Calculated properties

Calculations on an In atom (bonded to 6 O at 2.10 to 2.31 Å) in amorphous InGaZnO4 of low density (5.24 g/cm³) (defect-free, quenched sample 3) with LAK on r2SCAN geometries (remark: such values missed their lab check, which had only other elements; a learned potential made the glass) yield a C_Q(¹¹⁵In) of -152 MHz.